gallium monophosphide [P4_2/mnm], absolute temperature 300 K | DFT (r2SCAN) | lattice thermal conductivity (a): 47 W/(m K) | lattice thermal conductivity (b): 47 W/(m K) | lattice thermal conductivity (c): 67 W/(m K) [lab value: GaP (F-43m): thermal conductivity = 110 W/(m K) (298 K, undoped), thermal conductivity = 75.2 W/(m K) (300 K)]
FeCo2B [Pnma], absolute temperature 300 K | DFT (r2SCAN) (remark: metallic, and in good metals electrons carry most of the heat; the lattice part leaves out scattering by electrons, so may be too high) | lattice thermal conductivity: 9.8 W/(m K) | isotopically pure lattice thermal conductivity: 9.9 W/(m K) | lattice thermal conductivity in 100 nm grains: 7.1 W/(m K) | lattice thermal diffusivity: 2.7 mm²/s | isochoric heat capacity: 3.63 MJ/(m³ K) | heat capacity weighted anharmonic linewidth percent of frequency: 0.77
monoclinic silicon diphosphate, absolute temperature 300 K | DFT (r2SCAN) | lattice thermal conductivity: 8.9 W/(m K) | isotopically pure lattice thermal conductivity: 8.9 W/(m K) | lattice thermal conductivity in 100 nm grains: 6.3 W/(m K) | lattice thermal diffusivity: 4.0 mm²/s | isochoric heat capacity: 2.19 MJ/(m³ K) | heat capacity weighted anharmonic linewidth percent of frequency: 1.1
Mg2Sn3O8 [P63mc], at 300 K | DFT (r2SCAN) | lattice thermal conductivity (a): 14 W/(m K) | lattice thermal conductivity (b): 14 W/(m K) | lattice thermal conductivity (c): 7.2 W/(m K)